Cd2SrF6 in C2/m by SevenNet-0 (machine-learned potential) -> lowest q = 0 optical phonon frequency ν_opt (minus sign if imaginary) 55.91 cm-1
Sc4NO3 in Pm-3m by PBEsol -> lowest q = 0 optical phonon frequency ν_opt (minus sign if imaginary) 222.7 cm-1
Pb3InPt4La2 in P-4m2 by PET-MAD-S 1.6 (machine-learned potential) -> lowest q = 0 optical phonon frequency ν_opt (minus sign if imaginary) -54.37 cm-1
Zn3Hg2MgSe6 in Pmm2 by PET-MAD-S 1.6 (machine-learned potential) -> lowest q = 0 optical phonon frequency ν_opt (minus sign if imaginary) 20.27 cm-1
Cr9W4 in R-3m by PBEsol -> lowest q = 0 optical phonon frequency ν_opt (minus sign if imaginary) 77.90 cm-1
C12H9NOS2 in P21/c, at 2 GPa by rVV10 (remark: doubtful: the cell isn't fully relaxed) -> lowest q = 0 optical phonon frequency ν_opt (minus sign if imaginary) 18.16 cm-1
Sr3GeH2 in Cmcm by PBEsol -> lowest q = 0 optical phonon frequency ν_opt (minus sign if imaginary) 41.27 cm-1
Bi2CdGa in Fm-3m by HSE12s+SOC -> lowest q = 0 optical phonon frequency ν_opt (minus sign if imaginary) 58.35 cm-1
Al2CaAs2 in R-3m by LDA -> lowest q = 0 optical phonon frequency ν_opt (minus sign if imaginary) 92.14 cm-1
Ni3Pt2Co3 in R3m by PET-OMat-S (machine-learned potential) -> lowest q = 0 optical phonon frequency ν_opt (minus sign if imaginary) 40.64 cm-1
SnAg3Pt12 in P4/mmm by MACE-MPA-0 (machine-learned potential) -> lowest q = 0 optical phonon frequency ν_opt (minus sign if imaginary) 38.49 cm-1
Ti2MoGa2 in P4/mbm by PET-OMat-S (machine-learned potential) -> lowest q = 0 optical phonon frequency ν_opt (minus sign if imaginary) 40.11 cm-1
Pd9CrSc2 in P4/mmm by PET-OMat-S (machine-learned potential) -> lowest q = 0 optical phonon frequency ν_opt (minus sign if imaginary) 72.84 cm-1
TiNi4Sn3 in I4/mmm by MACE-MPA-0 (machine-learned potential) -> lowest q = 0 optical phonon frequency ν_opt (minus sign if imaginary) -76.67 cm-1
Li6UO6 (hexalithium uranate) in R-3m, +3% [1-100] uniaxial strain by r²SCAN (remark: doubtful: two programs disagree under PBEsol) -> lowest q = 0 optical phonon frequency ν_opt (minus sign if imaginary) 56.34 cm-1
Ga2AlN2P in Imm2 by LDA -> lowest q = 0 optical phonon frequency ν_opt (minus sign if imaginary) 150.7 cm-1